First-principles data

RbPbCl3 in R-3 was studied in r²SCAN shifted to the HSE06 gap with spin–orbit coupling, where its refractive index at 589 nm (across c) equals 1.85 and its refractive index at 589 nm (along c) equals 1.83.
Within r²SCAN+rVV10 shifted to the HSE06 gap, C₆H₁₀O₅ in #4 is found to have a refractive index at 589 nm (along b) of 1.56, a refractive index at 589 nm (at 12° from c) of 1.57 and a refractive index at 589 nm (at 14° from a) of 1.64.
La₃PS₆ in #36 was studied in r²SCAN+rVV10 shifted to the HSE06 gap, where its refractive index at 589 nm (along a) equals 2.63, its refractive index at 589 nm (along b) equals 2.63 and its refractive index at 589 nm (along c) equals 2.59.
GeVTe4 in Cmc21 was studied in r²SCAN+rVV10 shifted to the HSE06 gap, where its refractive index at 589 nm (along a) equals 4.36, its refractive index at 589 nm (along b) equals 3.88 and its refractive index at 589 nm (along c) equals 5.35.
Within r²SCAN+rVV10 shifted to the HSE06 gap, Pb2TeSe in R-3m is found to have a refractive index at 589 nm (across c) of 6.85 and a refractive index at 589 nm (along c) of 6.61.
Within r²SCAN+rVV10 shifted to the HSE06 gap, TlPmMgBr₆ in #163 is found to have a refractive index at 589 nm (across c) of 1.96 and a refractive index at 589 nm (along c) of 1.94.
Within r²SCAN shifted to the HSE06 gap, K₂Ag₂US₄ in #12 is found to have a refractive index at 589 nm (at 8° from a) of 2.19, a refractive index at 589 nm (nearly perpendicular to the ab plane) of 2.38 and a refractive index at 589 nm (along b) of 2.44.
Within r²SCAN+rVV10 shifted to the HSE06 gap, Na2LiNpCl8 in P2/m is found to have a refractive index at 589 nm (along b) of 1.73, a refractive index at 589 nm (at 24° from a) of 1.72 and a refractive index at 589 nm (at 29° from c) of 1.93.
Within r²SCAN+U shifted to the HSE06 gap, Y2Be2FeSi2O10 in P21/c is found to have a refractive index at 589 nm (at 4° from a) of 1.81, a refractive index at 589 nm (along b) of 1.84 and a refractive index at 589 nm (nearly perpendicular to the ab plane) of 1.85.
calcium zirconium trioxide in #55 was studied in r²SCAN shifted to the HSE06 gap, where its refractive index at 589 nm (along a) equals 2.01, its refractive index at 589 nm (along b) equals 2.03 and its refractive index at 589 nm (along c) equals 2.02. When CaZrO3 (orthorhombic perovskite, Pnma) is measured, the refractive index is 2.05 (at 589 nm, least principal value).
CaBiRuO₆ in #163 was studied in r²SCAN shifted to the HSE06 gap, where its refractive index at 589 nm (across c) equals 3.23 and its refractive index at 589 nm (along c) equals 2.38.
Within r²SCAN+rVV10 shifted to the HSE06 gap, Cu₃TaTe₃Se in #160 is found to have a refractive index at 589 nm (across c) of 3.46 and a refractive index at 589 nm (along c) of 3.33.
InGa₂PaBr₈ in #10 was studied in r²SCAN+rVV10 shifted to the HSE06 gap, where its refractive index at 589 nm (nearly perpendicular to the bc plane) equals 2.35, its refractive index at 589 nm (at 9° from c) equals 2.91 and its refractive index at 589 nm (along b) equals 3.01.
Within r²SCAN+rVV10 shifted to the HSE06 gap, LaZnInSe₃ in #11 is found to have a refractive index at 589 nm (at 48° from c) of 3.12, a refractive index at 589 nm (along b) of 3.14 and a refractive index at 589 nm (at 39° from a) of 3.34.
Within r²SCAN+rVV10 shifted to the HSE06 gap, Cs3Tb2TmS6 in C2/m is found to have a refractive index at 589 nm (perpendicular to the ab plane) of 2.23, a refractive index at 589 nm (along b) of 2.30 and a refractive index at 589 nm (along a) of 2.30.
KAuTe in #51 was studied in r²SCAN+rVV10 shifted to the HSE06 gap, where its refractive index at 589 nm (along a) equals 4.29, its refractive index at 589 nm (along b) equals 2.13 and its refractive index at 589 nm (along c) equals 3.37.
Within r²SCAN+rVV10 shifted to the HSE06 gap, La₆RuBr₁₀ in #2 is found to have a refractive index at 589 nm (at 33° from a) of 1.94, a refractive index at 589 nm (at 34° from c) of 2.27 and a refractive index at 589 nm (at 18° from b) of 2.61.
manganese(IV) fluoride in #62 was studied in r²SCAN+U+rVV10 shifted to the HSE06 gap, where its refractive index at 589 nm (along a) equals 1.67, its refractive index at 589 nm (along b) equals 1.77 and its refractive index at 589 nm (along c) equals 1.73.
Fe(SO₄)₂ in #146 was studied in r²SCAN+U shifted to the HSE06 gap, where its refractive index at 589 nm (across c) equals 1.70 and its refractive index at 589 nm (along c) equals 1.24.
Within r²SCAN shifted to the HSE06 gap with spin–orbit coupling, Bi(SO₃)F in #11 is found to have a refractive index at 589 nm (nearly perpendicular to the bc plane) of 1.81, a refractive index at 589 nm (along b) of 1.96 and a refractive index at 589 nm (at 3° from c) of 1.97.
AgBr₂Cl in #8 was studied in r²SCAN+rVV10 shifted to the HSE06 gap, where its refractive index at 589 nm (along b) equals 2.00, its refractive index at 589 nm (at 31° from a) equals 2.04 and its refractive index at 589 nm (at 33° from c) equals 4.57.
La₂ONBr in #12 was studied in r²SCAN shifted to the HSE06 gap, where its refractive index at 589 nm (at 18° from c) equals 2.12, its refractive index at 589 nm (along b) equals 2.25 and its refractive index at 589 nm (at 53° from a) equals 2.28.
In₂Te₂S in #12 was studied in r²SCAN+rVV10 shifted to the HSE06 gap, where its refractive index at 589 nm (perpendicular to the bc plane) equals 2.89, its refractive index at 589 nm (along c) equals 2.96 and its refractive index at 589 nm (along b) equals 3.14.
Na2Cu2Si4O11 in P-1 was studied in r²SCAN shifted to the HSE06 gap, where its refractive index at 589 nm (at 41° from c) equals 1.50, its refractive index at 589 nm (at 32° from a) equals 1.58 and its refractive index at 589 nm (at 19° from b) equals 1.58.
Within r²SCAN shifted to the HSE06 gap, YSc₃O₆ in #11 is found to have a refractive index at 589 nm (at 18° from a) of 2.04, a refractive index at 589 nm (at 36° from c) of 2.09 and a refractive index at 589 nm (along b) of 2.11.
Eu(SeO₃)Br in #62 was studied in r²SCAN shifted to the HSE06 gap, where its refractive index at 589 nm (along a) equals 2.47, its refractive index at 589 nm (along b) equals 2.16 and its refractive index at 589 nm (along c) equals 2.60.
Within r²SCAN shifted to the HSE06 gap, black dioptase (copper(II) metasilicate) in #148 is found to have a refractive index at 589 nm (across c) of 1.58 and a refractive index at 589 nm (along c) of 1.65.
strontium carbonate in #11 was studied in r²SCAN shifted to the HSE06 gap, where its refractive index at 589 nm (at 21° from c) equals 1.51, its refractive index at 589 nm (along b) equals 1.69 and its refractive index at 589 nm (at 39° from a) equals 1.70. In the lab, SrCO3 (aragonite type, Pnma) shows a refractive index of 1.62 (average over the principal directions).
CsAu(N₃)₄ in #15 was studied in r²SCAN shifted to the HSE06 gap, where its refractive index at 589 nm (at 35° from c) equals 1.52, its refractive index at 589 nm (along b) equals 2.38 and its refractive index at 589 nm (at 32° from a) equals 2.48.
GdYO₃ in #62 was studied in r²SCAN shifted to the HSE06 gap, where its refractive index at 589 nm (along a) equals 2.04, its refractive index at 589 nm (along b) equals 1.99 and its refractive index at 589 nm (along c) equals 2.04.
Within r²SCAN+U+rVV10 shifted to the HSE06 gap, K₃Na₃CrBr₈ in #12 is found to have a refractive index at 589 nm (nearly perpendicular to the bc plane) of 1.65, a refractive index at 589 nm (along b) of 1.67 and a refractive index at 589 nm (at 5° from c) of 1.67.
C₆H₆N₄S₄ in #15 was studied in r²SCAN+rVV10 shifted to the HSE06 gap, where its refractive index at 589 nm (at 40° from c) equals 1.78, its refractive index at 589 nm (along b) equals 1.95 and its refractive index at 589 nm (at 30° from a) equals 2.13.